DFT results

At the Stillinger-Weber (force field) level, Hg2 S3 Se3 Zn4 (space group P3m1, No. 156) (under uniaxial strain of -2% in the [0001] direction) (remark: without LO-TO splitting) shows a highest zone-center phonon frequency of 453 cm-1.
According to PET-OMat-S (machine-learned potential), Ag1 La2 Mg1 (space group Fm-3m, No. 225) (remark: without LO-TO splitting) has a highest zone-center phonon frequency of 194 cm-1.
According to r2SCAN meta-GGA, Cu4 In1 Sc1 (space group F-43m, No. 216) (remark: without LO-TO splitting) has a highest zone-center phonon frequency of 305 cm-1.
According to r2SCAN meta-GGA, Cu2 Hf1 S1 Te2 (space group C2/m, No. 12) (remark: without LO-TO splitting) has a highest zone-center phonon frequency of 300 cm-1.
According to SG4, Li2SnSe3 (space group Imm2) (remark: without LO-TO splitting) has a highest zone-center phonon frequency of 362 cm-1.
According to DFT (PBEsol), BAl2N3 (space group Cmc21) (remark: without LO-TO splitting) has a highest zone-center phonon frequency of 911 cm-1.
According to MACE-MPA-0 (machine-learned potential), Mo1 Pt1 (space group Pmma, No. 51) (remark: without LO-TO splitting) has a highest zone-center phonon frequency of 192 cm-1.
At the r2SCAN+rVV10 level, Au2 S4 W1 (space group I-42m, No. 121) (remark: without LO-TO splitting) shows a highest zone-center phonon frequency of 438 cm-1.
According to DFT (PBEsol), Ag2 Se3 Si1 (space group P21/c, No. 14) (under uniaxial strain of -2.4% in the [010] direction) (remark: without LO-TO splitting) has a highest zone-center phonon frequency of 447 cm-1.
According to DFT (PBEsol), N6 Nb2 Ta3 Ti1 (space group R32, No. 155) (remark: without LO-TO splitting) has a highest zone-center phonon frequency of 678 cm-1.
According to SevenNet-0+D3(BJ) (machine-learned potential), BaAs2O4 (space group R-3m) (remark: without LO-TO splitting) has a highest zone-center phonon frequency of 759 cm-1.
According to HSE12s, η-AuSn4 (space group Ccce, No. 68) (under uniaxial strain of +1.6% in the [001] direction) (remark: without LO-TO splitting) has a highest zone-center phonon frequency of 139 cm-1.
At the HSE12 level, Al1 Ir2 Si1 Sr2 (space group P4mm, No. 99) (-4.5% biaxial strain parallel to (001)) (remark: without LO-TO splitting) shows a highest zone-center phonon frequency of 411 cm-1.
According to PET-MAD-S 1.6 (machine-learned potential), Al2 C4 Mo3 W3 (space group P3m1, No. 156) (remark: without LO-TO splitting) has a highest zone-center phonon frequency of 626 cm-1.
According to DFT (PBEsol), rhombohedral Ca3SiO5 (space group R3m) (-3.6% biaxial strain in the (10-10) plane) (remark: without LO-TO splitting) has a highest zone-center phonon frequency of 994 cm-1.
According to PET-OMat-S (machine-learned potential), Al3 In1 P2 Sb2 (space group P-4m2, No. 115) (fixed InGa3P2Sb2 cell) (remark: without LO-TO splitting) has a highest zone-center phonon frequency of 373 cm-1.
According to PET-OMat-S (machine-learned potential), C1 Si6 Sn1 (space group Pm, No. 6) (-0.75% biaxial strain parallel to (100)) (remark: without LO-TO splitting) has a highest zone-center phonon frequency of 714 cm-1.
At the MEAM (force field) level, δ-Pd2Al3 (space group P-3m1, No. 164) (external pressure of 4.5 GPa) (remark: without LO-TO splitting) shows a highest zone-center phonon frequency of 344 cm-1.
At the DFT (PBEsol) level, C3 Ge2 Pb1 Si4 (space group Cm, No. 8) (remark: without LO-TO splitting) shows a highest zone-center phonon frequency of 830 cm-1.
According to PET-OMat-S+D3(BJ) (machine-learned potential), Te4Sb3AsSe2 (space group Cm) (remark: without LO-TO splitting) has a highest zone-center phonon frequency of 195 cm-1.
According to r2SCAN meta-GGA, C4 Si1 Ti1 V2 (space group P3m1, No. 156) (remark: without LO-TO splitting) has a highest zone-center phonon frequency of 792 cm-1.
According to DFT (PBEsol), ordered In0.5Al0.5P (space group P-4m2, No. 115) (+3% biaxial strain parallel to (100)) (remark: without LO-TO splitting) has a highest zone-center phonon frequency of 409 cm-1.
According to DFT (PBEsol), K2 Li1 P1 (space group R3m, No. 160) (remark: without LO-TO splitting) has a highest zone-center phonon frequency of 296 cm-1.
According to r2SCAN meta-GGA, Cs4Na2Li2TeSe3 (space group Fmm2) (at 6 GPa) (remark: without LO-TO splitting) has a highest zone-center phonon frequency of 353 cm-1.
According to DFT (PBEsol), FrCs2TaO4 (space group I-42m) (remark: without LO-TO splitting) has a highest zone-center phonon frequency of 817 cm-1.
According to DFT (PBEsol), Ba1 Li2 Se2 Sn1 Te2 (space group Fmm2, No. 42) (fixed Li2SrSnTe2Se2 cell) (remark: without LO-TO splitting) has a highest zone-center phonon frequency of 330 cm-1.
According to PET-OMAD-S (machine-learned potential), Au1 Cu1 Rb2 Te2 (space group C2/m, No. 12) (remark: without LO-TO splitting) has a highest zone-center phonon frequency of 273 cm-1.
According to DFT (PBEsol), Sr2AsI (space group R-3m) (-1.5% uniaxial strain along [1-100]) (remark: without LO-TO splitting) has a highest zone-center phonon frequency of 157 cm-1.
At the DFT (PBEsol) level, Br5 Cl1 Cs2 V2 (space group Amm2, No. 38) (remark: not the ground state; without LO-TO splitting) shows a highest zone-center phonon frequency of 301 cm-1.
According to DFT (PBEsol), In1 Ru2 Y3 (space group P4/mmm, No. 123) (-2% biaxial strain parallel to (110)) (remark: without LO-TO splitting) has a highest zone-center phonon frequency of 224 cm-1.
According to r2SCAN meta-GGA, Ba2 O3 Sr1 (space group Cmcm, No. 63) (remark: without LO-TO splitting) has a highest zone-center phonon frequency of 450 cm-1.
According to N12, KNa2AuO2 (space group Pnnm) (remark: without LO-TO splitting) has a highest zone-center phonon frequency of 585 cm-1.